O interstitial in amorphous Ga-Zn-O (Ga:Zn = 1:5), at a site where it relaxes in charge state 0 to a peroxide ion, with O–Zn bonds of 1.99 and 2.02 Å on one O and 2.05 and 2.12 Å on the other
functional: HISS
remark: a learned potential made the glass; not checked against measurements, and a related check on crystals missed; a single hole may be bound too weakly; one site in one model
E_CBM - E(0/1-): 1.60 eV
E_CBM - E(1-/2-): 1.74 eV
E(0/1-) - E_VBM: 1.79 eV
E(1-/2-) - E_VBM: 1.65 eV

decomposition of surface-bound CH3CH2OH to surface-bound CH3CH2O and H on Rh(111) with 9.9 coadsorbed CO per nm², periodic surface cell of 1.01 square nanometres
functional: harmonic transition-state theory on RPBE//rev-vdW-DF2
remark: the reactant is unbound in this method, so this means little
decadic logarithm of the forward rate coefficient in s⁻¹ at 200 °C: -0.1
decadic logarithm of the forward rate coefficient in s⁻¹ at 300 °C: 2.2
decadic logarithm of the forward rate coefficient in s⁻¹ at 400 °C: 3.8

first transition state in the aqueous cleavage of the B-O bond of B(OH)2-OSi(OH)3 (a cluster model of borosilicate glass) by water (helped by NH3), 3 further explicit waters, etchant at 1 mol/L, associative path; at this point: B-O forms and H transfer
functional: ωB97M-V/SMD//B3LYP-D4
B-O Wiberg bond order (bond to the leaving group): 0.89
intrinsic atomic orbital (IAO) charge on the B center: 0.92 e
net atomic charge of the leaving O from IAO population analysis: -0.88 e
B-O WBO (bond being formed): 0.28

interstitial O in a stack of amorphous HfO2 between TiN(001) electrodes, 9.0 Å from the electrode's outer plane at interface 1, in the amorphous HfO2, 8.6×10¹³ per cm²
functional: HSE06 hybrid DFT
remark: one site in one model
charge state adopted at the electrode's Fermi energy: -2 e
number of electrons transferred from the defect to the electrode (Bader): -0.93
distance from the O atom to its nearest bonded neighbour, Hf: 2.01 Å
QTAIM atomic charge of O: -1.34 e

[In(C2H8N2)2(H2O)2]³⁺(aq), octahedral, singlet, ligand bound by 4 amine N; ligand, in any protonation state: ethylenediamine
functional: B3LYP-D4/C-PCM with no outer waters
largest harmonic wavenumber: 3806 cm⁻¹

low-density amorphous structure of InGaZnO4 at 5.53 grams per cubic centimetre, In atom (bonded to 5 O at 2.06 to 2.18 Å), quenched sample no. 8, free of defects
functional: r2SCAN meta-GGA
remark: such values missed their lab check, which had only other elements; a learned potential made the glass
C_Q (e²qQ/h) of ¹¹⁵In: -193 MHz
quadrupolar asymmetry parameter ηQ: 0.48

gaseous VOF, name: fluorooxovanadium
functional: ωB97M-V//ωB97X-D3(BJ)
ΔE_relax (cation, neutral geometry → cation geometry): -0.69 eV
energy change on structural relaxation of the anion after vertical electron attachment: -0.12 eV

the gas-phase ion-pair formation e⁻ + LaCl2(SH) → LaCl(SH)⁺ + Cl⁻ + e⁻
functional: ωB97M-V//ωB97X-D3(BJ)
remark: not checked against measurements
thermodynamic energy threshold E_thr at 0 K: 7.53 eV

adsorbed SiH3N(CH3)2 on Si-terminated Mo3Si(110)
functional: RPBE//rev-vdW-DF2
remark: the same calculation in rev-vdW-DF2 missed its lab check on binding energies
harmonic ΔG_ads at 200 °C, 10 Pa: 0.37 eV
harmonic ΔG_ads at 300 °C, 10 Pa: 0.68 eV
harmonic ΔG_ads at 400 °C, 10 Pa: 0.98 eV

amorphous indium gallium zinc oxide with an atomic ratio of In:Ga:Zn = 2:1:1, Zn atom (bonded to 4 O; 2.56 Å from the defect) at interstitial H (charge -1; as a hydroxyl; nearest metals Ga at 2.3 Å, Ga at 2.4 Å, Zn at 2.6 Å, Zn at 2.6 Å and Zn at 2.6 Å)
functional: HSE06 on r²SCAN geometries
remark: such values missed their lab check; a learned potential made the glass; it may ionize in a larger cell; metals trap two of the electrons, and in HSE06 such forms are almost never as stable as charge +1; the sign means little, as η is near 1
C_Q(⁶⁷Zn): 17.7 MHz

isolated Co⁰–Hf⁰ atom pair, sign convention: + for a positive Hf end, state: lowest found
functional: scalar-relativistic r²SCAN
dipole at 1.3 Å internuclear separation: 0.59 D
dipole at 1.4 Å internuclear separation: 0.75 D
dipole at 1.5 Å internuclear separation: 0.98 D
dipole at 1.6 Å internuclear separation: 1.23 D
dipole at 1.8 Å internuclear separation: 1.62 D
dipole at 2 Å internuclear separation: 1.77 D

ruthenium monoaluminide (space group Pm-3m, No. 221), vacancy-mediated zinc diffusion, on the Ru sublattice, in a pair with one Ru vacancy
functional: r2SCAN meta-GGA
remark: not checked against measurements; an upper bound; activation energies built on it missed their lab check
activation energy for migration in three dimensions: 2.40 eV
energy of the highest solute–vacancy exchange transition state above the lowest-energy solute–vacancy pair: 1.93 eV

the gas-phase reaction TaCl4(NMe2) → TaHCl4 + MeN=CH2
functional: CCSD(T)//PBE0-D3(BJ)
remark: not checked against measurements; the saddle lies below the separated products
single-step enthalpy barrier at 298 K: 179.5 kJ/mol

N on O's site in amorphous In-Ga-Zn oxide (In:Ga:Zn = 3:2:1), at an O site originally bonded to Ga at 1.85 Å, Ga at 1.88 Å, In at 2.20 Å
functional: DD-PBE0
remark: a learned potential made the glass; not checked against measurements, and a related check on crystals missed; a single hole may be bound too weakly; one site in one model
effective correlation energy U_eff: 0.49 eV

amorphous SiO2 surface model (OH coverage = 4.1 nm⁻²), band of the bend of OH bonded to Si (2 modes per cell) at the reacting site after the step O-H* + Si(nPr)(OMe)3 → O-Si(nPr)(OMe)2* + MeOH, slab model with a cell area of 1.5 nm²
functional: r²SCAN+rVV10
remark: not checked against measurements; one small patch, and a learned potential made the glass; the product may have lower forms
infrared intensity I⊥ (per cell, field perpendicular to the surface plane): 37 km/mol

gas-phase dissociation CuCp(PH3)⁺ → CuCp⁺ + PH3
functional: ωB97M-V//ωB97X-D3(BJ)
remark: not checked against measurements
dissociation energy D_0: 1.99 eV